First-principles data

LiFeAl2O6 (space group C2/m), manganese atom occupying an iron lattice site, 1 in 5 | r2SCAN (remark: not the ground state) | net spin moment of the cell: 14 μB | largest spin moment on one atom: 2.572 μB
Pb3SnS4 (space group Amm2), neutral tin on the sulfur site (next to 3 Pb and 2 Sn), 24-atom cell | TASK | net spin moment of the cell: 2 μB | largest spin moment on one atom: 0.288 μB